Calculated properties

the study of a defect (r2SCAN, along one configuration coordinate) gives N on O's site in ZrO2 (Pca21) a defect's Huang-Rhys factor of 18.5 and a room-temperature width of the acceptor's emission band of 0.631 eV.
the study of a defect (r2SCAN, along one configuration coordinate) predicts that a Sc$_{\mathrm{Zr}}$ center in PZO (Pbam, no. 55) has a defect's Huang-Rhys factor of 18.2 and a room-temperature width of the acceptor's emission band of 0.573 eV.
the study of a defect (r2SCAN+rVV10, along one configuration coordinate) gives a Ni$_{\mathrm{Sb}}$ center in ordered Sb$_2$Se$_{1.5}$S$_{1.5}$ (Pmc2$_1$, no. 26) a defect's Huang-Rhys factor of 54.5.
the study of a defect (r2SCAN, along one configuration coordinate) gives Li on Mg's site in MgS (F-43m) a defect's Huang-Rhys factor of 27.2 and a room-temperature width of the acceptor's emission band of 0.533 eV.
the study of a defect (r2SCAN+rVV10, along one configuration coordinate) predicts that a N$_{\mathrm{O}}$ center in Sr$_5$Sb$_2$O$_2$ (Ima2, no. 46) has a defect's Huang-Rhys factor of 16.1 and a room-temperature width of the acceptor's emission band of 0.36 eV.
the study of a defect (r2SCAN, along one configuration coordinate) predicts that a Mg$_{\mathrm{Al}}$ center in Y$_4$Al$_4$O$_{11}$ (P1, no. 1) has a defect's Huang-Rhys factor of 15.1 and a room-temperature width of the acceptor's emission band of 0.61 eV.
the study of a defect (r2SCAN+rVV10, along one configuration coordinate) predicts that an As$_{\mathrm{Se}}$ center in Ag$_2$HgGeSe$_2$S$_2$ (C2, no. 5) has a defect's Huang-Rhys factor of 12.9 and a room-temperature width of the acceptor's emission band of 0.26 eV.
the study of a defect (r2SCAN+rVV10, along one configuration coordinate) gives a C$_{\mathrm{N}}$ center in zinc azide (P2$_1$/c, no. 14) a defect's Huang-Rhys factor of 11.6 and a room-temperature width of the acceptor's emission band of 0.55 eV.
the study of a defect (r2SCAN, along one configuration coordinate) predicts that a Co$_{\mathrm{Sn}}$ center in tin disulfide (Fd-3m, no. 227) has a defect's Huang-Rhys factor of 193.7.
the study of a defect (r2SCAN, along one configuration coordinate) gives a Na$_{\mathrm{Mg}}$ center in magnesium heptaboride (Imma, no. 74) a defect's Huang-Rhys factor of 7.8 and a room-temperature width of the acceptor's emission band of 0.44 eV.
the study of a defect (r2SCAN, along one configuration coordinate) gives P on S's site in CuCdAlS3 (Cm) a defect's Huang-Rhys factor of 5.2 and a room-temperature width of the acceptor's emission band of 0.24 eV.
the study of a defect (r2SCAN, along one configuration coordinate) gives a Ga$_{\mathrm{Hf}}$ center in Sr$_2$HfO$_4$ (P4$_2$/ncm, no. 138) a defect's Huang-Rhys factor of 22.2.
the study of a defect (r2SCAN, along one configuration coordinate) predicts that a Cd$_{\mathrm{In}}$ center in In$_4$GeS$_4$ (Pa-3, no. 205) has a defect's Huang-Rhys factor of 15.3 and a room-temperature width of the acceptor's emission band of 0.33 eV.
the study of a defect (r2SCAN+rVV10, along one configuration coordinate) predicts that S on Cl's site in Tl2Mg3Cl8 (C2/m) has a defect's Huang-Rhys factor of 31.6 and a room-temperature width of the acceptor's emission band of 0.518 eV.
the study of a defect (r2SCAN, along one configuration coordinate) predicts that N on O's site in Y3ScO6 (Ia-3) has a defect's Huang-Rhys factor of 17.4 and a room-temperature width of the acceptor's emission band of 0.607 eV.
the study of a defect (r2SCAN+rVV10, along one configuration coordinate) gives a Mg$_{\mathrm{Si}}$ center in Ag$_2$CdSiSe$_3$S (Cm, no. 8) a defect's Huang-Rhys factor of 167.1.